Simulation summary

CrPt4V (space group Pmmm), -3% uniaxial strain along [010] by hybrid DFT (HSE06) (remark: doubtful: the cells may be in different spin or electronic states, so their differences needn't come from the stated change) -> magnetic moment 0.78 μB/atom
CoH6Pt (space group R-3) by mBEEF -> magnetic moment 0.12 μB/atom